First-principles data

formula & symmetry & case & method & calculated E_gap [eV] \\
\hline
Sr2Pd2Mn2SiGe3 & C2 & - & HISS & 0.00 \\
NaTlSe2 & R-3m & - & revTPSS & 0.25 \\
monoclinic Al4As2InSb3 & Cm & -1% uniaxial deformation along [010] & CAM-B3LYP & 4.34 \\
tetragonal Cl4CuGa & I-4 & biaxially strained by +1% in the (001) plane & DD-r2SCANH & 5.65 \\